Simulation summary

According to r2SCAN molecular dynamics, one impact of a neutral 25 eV Xe atom on Si0.5Ge0.5(100)-(2×1), with one Cl on each dimer atom (incident along the normal, aimed at a point 0.1 Å from the highest Si atom, on a line that passes 0.64 Å from Cl 1.9 Å above the top and 0.10 Å from Si at the top, slab at 0 K, depths below the host's highest atom, negative above it) (remark: one trajectory, not a mean) has a slab kinetic energy at 654.9 fs of 4.03 eV.
At the harmonic transition-state theory on optB88-vdW//rev-vdW-DF2 level, CH3OH* → CH2OH* + H* on Mo(110), 1.1 C6H5CH3 per nm² precoverage (slab cell with a surface area of 1.75 nm²) (remark: the same calculation in rev-vdW-DF2 missed its lab check on clean surfaces' barriers) shows a log10 of the forward rate constant in s⁻¹ at 200 °C of 5.1, a log10 of the forward rate constant in s⁻¹ at 300 °C of 6.3, a log10 of the forward rate constant in s⁻¹ at 400 °C of 7.1 and a log10(k_rev/s⁻¹) at 300 °C, per site at unit coverages of 3.4.
At the RPBE//rev-vdW-DF2 level, scission of SiH3CH3* into CH3* and SiH3* on Si-terminated WSi2 (112) in its tetragonal form, precovered with 6.4 Br atoms per nm² (slab cell with a surface area of 1.24 nm²) (remark: the layer has a lower arrangement that the search missed; the surface itself rearranges; the layer rearranges into a higher form than its reference, and a lower one may exist; only an estimate, as no saddle converged) shows a transition-state energy relative to the gas-phase reactant of 3.66 eV and a coverage-induced shift of the transition-state energy from its clean-surface value, both relative to the gas phase of 2.06 eV.
At the r2SCAN+rVV10 level, a surface Ru atom (bonded to 9 Ru, and to N of the adsorbate; 1.1 Å below the adsorbate-free surface's top heavy atom; one of 2 alike) beside intact adsorbed SiH2(NMe2)2 on (0001) face of ruthenium with 25% of its hcp hollows filled by oxygen in a 2×2 superstructure (θ = 0.99 nm⁻²) (remark: at best metastable, as a reacted form is lower; a bond of the surface opens) shows a smallest bonded Ru–Ru distance of 2.62 Å, an upper end of the Ru–Ru bond-length range of 2.76 Å and a ruthenium–nitrogen bond distance to the adsorbate of 2.24 Å.
At the r2SCAN level, the C_O–Ti_In center in bixbyite In2O3 in No. 206 (charge +2, C1 symmetry, atom: the defect's C, with 1 O, 1 Ti and 2 In as neighbours) shows an Einstein wavenumber ν̃_E in the stiffest direction with the remaining atoms held fixed of 812 1/cm, a ν̃_E (intermediate-stiffness axis, all other atoms fixed) of 611 1/cm and a lowest vibrational wavenumber from the single-atom partial Hessian (all other atoms frozen) of 313 1/cm.
According to HSE06 on r2SCAN geometries, an O atom (bonded to 1 Ga and 2 Zn; 2.62 Å from the defect) at an O vacancy (charge 0; the missing O was bonded to 1 Ga and 3 Zn; nearest metals Ga at 1.5 Å, Zn at 1.6 Å, Zn at 2.7 Å, Zn at 2.8 Å and Zn at 3.1 Å) in amorphous Ga-Zn oxide (Ga:Zn = 1:5) (remark: such values missed their lab check; a learned potential made the glass) has a ¹⁷O quadrupole coupling constant (C_Q) of 4.64 MHz.
According to rev-vdW-DF2, O loss from MoO2Br2* to give MoOBr2* and O* on the Si-terminated (112) facet of tetragonal-phase MoSi2 already carrying 8.1 Cl adatoms per nm² (slab cell with a surface area of 1.24 nm²) (remark: this method missed its lab check on clean surfaces' barriers; the layer has a lower arrangement that the search missed; the surface itself rearranges; the layer rearranges into a higher form than its reference, and a lower one may exist; may include a further rebuilding of the surface; it binds differently on the clean surface) has a coverage-induced shift of the transition-state energy from its clean-surface value, both relative to the gas phase of 2.04 eV.
At the HSE06 on r2SCAN geometries level, a Ga atom (bonded to 4 O; 2.39 Å from the defect) at an O vacancy with one H 3.7 Å away (charge -1; as H on metal; the missing O was bonded to 1 In and 2 Ga; the metals nearest to the vacant site are In at 1.5 Å, In at 2.0 Å, In at 2.4 Å, In at 3.3 Å and Ga at 3.3 Å) in amorphous In-Ga oxide (In:Ga = 1:1) (remark: such values missed their lab check; a learned potential made the glass; it may ionize in a larger cell; metals trap two of the electrons, and in HSE06 such forms are almost never as stable as charge +1) shows a ⁷¹Ga quadrupole coupling constant (C_Q) of -11.9 MHz.
According to ωB97M-V//r2SCAN+rVV10, the reaction Al(OH)2* + F* + H2O(g) → Al(OH)3* + HF(g) at the added Al atom (originally bonded to 5 F) on α-AlF3(01-12) with one added AlF3 unit (1.92 nm² cell) (remark: not checked against measurements; a state is an ion pair, not a neutral adsorbed molecule) has a ligand-uptake reaction energy of 0.10 eV.
According to rev-vdW-DF2, an ordered monolayer of the sulfonic acid C12H26O3S (R-SO3H → RSO3* + H*, R = dodecyl, H* on a surface anion) on adsorbate-free rutile-type TiO2(110) (molecules packed at 5.23 per nm², 2 to a cell) (remark: not checked against measurements; sensitive to the slab's thickness; not every molecule is bonded to the surface; protons moved, so the layer isn't quite the equation's product) has an average reaction energy per adsorbate (uncoated surface and gas as reference, negative = favourable) of -2.39 eV and a grafting energy per unit area from the vapour onto the ungrafted surface (negative = favourable) of -12.5 eV/nm².
At the RPBE level, off-center substitutional N at the Si site in orthorhombic Rh2Si in No. 62 (remark: not checked against measurements) shows a formation energy above that of the most favorable N site, at the Si-rich extreme where the formation energy of a native defect falls to zero of 2.09 eV and a formation energy relative to the most stable N site, at the midpoint of the chemical potential range of 0.14 eV.
At the HSE06 on r2SCAN geometries level, a Zn atom (bonded to 4 O; to 5 O without the defect; 2.23 Å from the defect) at interstitial H (charge +1; as a hydroxyl; nearest metals Zn at 2.2 Å, In at 2.5 Å, In at 2.7 Å, Zn at 2.8 Å and Zn at 2.9 Å) in a-InZnO (In:Zn = 1:2) (remark: such values missed their lab check; a learned potential made the glass) shows a ⁶⁷Zn quadrupole coupling constant (C_Q) of -26.0 MHz.
At the r2SCAN+rVV10//rev-vdW-DF2 level, SiH2I adsorbed on Si-terminated IrSi(011) (axes b < a < c) precovered with 4.4 PF3 per nm² (slab cell with a surface area of 1.57 nm²) (remark: the same calculation in rev-vdW-DF2 missed its lab check on clean surfaces; an adsorbed state may be short-lived) shows a formation energy E_f with respect to gaseous SiH4, HI and H2 of -1.10 eV and a change in E_ads with respect to the pristine surface (positive = less strongly bound) of 1.79 eV.
At the B3LYP-D4/C-PCM level, transition state 1 of the SiF3-N(CH3)SiH3 + OH⁻ reaction in water (Si–N scission, cluster model of SiCN) (3 further explicit waters, etchant at 1 mol/L, associative path; at this point: Si-O forms and H transfer) shows a length of the Si–N bond to the leaving group of 1.677 Å, a magnitude of the imaginary frequency ν‡ of 55 1/cm, a r(Si–O, forming) of 2.601 Å and a ∠(forming bond, bond to LG) of 84 °.
According to r2SCAN ΔSCF on r2SCAN+rVV10 geometries, a Zr atom (bonded to 4 N, and to Ni and Si of the surface) of intact adsorbed Zr(NEtMe)4 on bare (010) surface of NiSi (space group Pnma, b < a and b < c) (θ = 0.44 nm⁻²) (remark: not checked against measurements; the thin slab distorts; the surface is metastable, as it has a lower form; partly dissociated, with a bond stretched by over 18%; less sure for a transition metal in a compound) has a core-level Zr 3d5/2 binding-energy shift (relative to Zr bonded to 4 N in gaseous Zr(NEtMe)4, after adding the adsorbate-free surface's work function) of 0.27 eV, an initial-state part of the Zr 3d5/2 shift (relative to Zr bonded to 4 N in gaseous Zr(NEtMe)4, after adding the adsorbate-free surface's work function) of 2.81 eV and a final-state (screening) part of the Zr 3d5/2 shift (relative to Zr bonded to 4 N in gaseous Zr(NEtMe)4, after adding the adsorbate-free surface's work function) of -2.54 eV.
At the LAK on r2SCAN geometries level, a Zn atom (bonded to 4 O; 3.50 Å from the defect) at interstitial H (charge -1; as a hydroxyl; nearest metals Zn at 2.4 Å, Ga at 2.4 Å, Zn at 2.5 Å, Zn at 2.6 Å and Ga at 2.6 Å) in amorphous indium gallium zinc oxide with an atomic ratio of In:Ga:Zn = 1:3:6 (remark: such values missed their lab check; a learned potential made the glass; metals trap two of the electrons, and in HSE06 such forms are almost never as stable as charge +1; includes a lasting rearrangement of the glass) shows a ⁶⁷Zn quadrupole coupling constant (C_Q) of 34.1 MHz.
According to PW6B95-D3(BJ)//ωB97X-D3(BJ), the protonolysis reaction Pt(NH2)F5(g) + NH3(g) → Pt(NH2)2F4(g) + HF(g) (remark: the same calculation in ωB97M-V missed its lab check on transition metals' reaction enthalpies; spin-contaminated; a species has a lower, rearranged form; strong spin-orbit coupling is left out) has a heat of reaction ΔH at 298 K of -120.3 kJ/mol.
According to r2SCAN+rVV10//rev-vdW-DF2, MoNI3_ads + H_ads → MoNI2_ads + HI_ads on Mo2N(001) (β phase, Mo/N-terminated) (remark: the same calculation in rev-vdW-DF2 missed its lab check; the program warned about an electronic state; the barrier may be far too high, as the path may not begin at the reactant's lowest pose; the path's real top is probably higher; probably too high; only an estimate, as no saddle converged) has an Ea relative to separately adsorbed reactants of 2.40 eV.
According to a mean-field microkinetic model on optB88-vdW//rev-vdW-DF2 (worse than guessing on published processes), thermal ALD of Ni on Ni(111) from Ni(dmap)2, then CH3CH2I, then H2 (doses: 10 Pa for 2 s then 100 Pa for 10 s then 100 Pa for 10 s, with 5 s purges, dmap: 1-dimethylamino-2-propoxide) (remark: this model missed its lab check; the model has no sink for the precursor's carbon, so any that stays limits growth) has an ALD window start temperature (temperature scan 50 to 400 °C) of 225 °C.
At the r2SCAN+rVV10 level, the reaction O-La(C5H5)2* + O3 → O-La(C5H5)(C5H5O3)* (oxidant's insertion; following O-H* + LaCp3 → O-La(C5H5)2* + CpH; the grafted La is bonded to two O and two OH of the surface) on alpha-cristobalite SiO2 (101) surface, single silanol coverage 4.9 /nm² (in-plane supercell area 1.63 nm²) (remark: not checked against measurements) shows a reaction energy at the most stable site found, from separated reactants to product of -1.07 eV.
At the LAK on r2SCAN geometries level, an In atom (bonded to 5 O; 3.51 Å from the defect) at an O vacancy (charge 0; the missing O was bonded to 4 Zn; nearest metals Zn at 1.2 Å, Zn at 1.5 Å, Zn at 2.6 Å, Zn at 3.0 Å and Zn at 3.0 Å) in a-InZnO (In:Zn = 1:3) (remark: such values missed their lab check, which had only other elements; a learned potential made the glass; it may ionize in a larger cell; includes a lasting rearrangement of the glass) shows an indium-115 quadrupolar coupling C_Q of -101 MHz.
At the r2SCAN level, an O atom (bonded to 2 In and 1 Zn; to 2 In, 1 Ga and 1 Zn without the defect; 2.93 Å from the defect) at an O vacancy (charge 0; the missing O was bonded to 2 Ga and 1 Zn; nearest metals Ga at 1.3 Å, Zn at 1.9 Å, Ga at 2.7 Å, Zn at 2.8 Å and In at 3.4 Å) in amorphous indium gallium zinc oxide with an atomic ratio of In:Ga:Zn = 2:1:2 (remark: not checked against measurements; a learned potential made the glass; includes a lasting rearrangement of the glass; with the core hole its sign may differ) shows an initial-state oxygen 1s core-electron binding energy minus its mean value in the film without defects of -0.93 eV and an O 1s binding energy shift without final-state effects, relative to the same atom in the absence of the defect of -0.74 eV.
According to optB88-vdW//rev-vdW-DF2, the reaction Ir(EtCp)(cod)* → Ir(cyclo[C(CHCH3)CHCHCHCH])(cod)* + H* on Ir(211) precovered with 1.1 (EtCp) per nm² (1.82 nm² cell, cod: 1,5-cyclooctadiene) (remark: the same calculation in rev-vdW-DF2 missed its lab check on clean surfaces' barriers; the layer rearranges into a higher form than its reference, and a lower one may exist; the search may have missed a lower arrangement of the layer; the clean surface was searched harder than the layer) has a coverage-induced shift of the transition-state energy from its clean-surface value, both relative to the gas phase of 0.62 eV.
According to HSE06-D3(BJ)//r2SCAN+rVV10, the etch step (*Ge)(*GeH)2Ge(NH2) + HF(g) → (*Ge)(*GeH)GeF(NH2) + *GeH2 (HF breaking the Ge-Ge chain bond) on hydrogen-terminated germanium (110) with one Ge-H bond per top-layer atom (A_cell = 1.36 nm²) (remark: its k-points omit Γ, so the gap may be too wide) has a computed thin-slab bandgap (before the etch step, surface states included) of 2.47 eV, a highest occupied orbital energy of the initial slab on the absolute vacuum scale of -5.23 eV, an E_LUMO − E_vac of the slab before reaction of -2.76 eV, a computed band gap of the thin slab at the transition state, including surface states of 2.12 eV and a computed E_gap (thin slab, incl. surface states, products adsorbed) of 2.36 eV.